Computed values

AsInSn2 in No. 59; r²SCAN+rVV10; volume: 31.7 Å³/atom